DFT results

Calculations on Al4GeC4 (No. 186) with r²SCAN yield a net spin moment of 0.00 μ_B/atom.
With r²SCAN+rVV10, we obtain for Bi10Te3 (No. 166) a net spin moment of 0.00 μ_B/atom.